Simulation summary

Calculations on thortveitite-type scandium disilicate (-1.5% biaxial strain in the (100) plane) with r²SCAN (remark: without LO-TO splitting) yield a highest phonon wavenumber at q = 0 (without LO–TO splitting) of 1160 1/cm.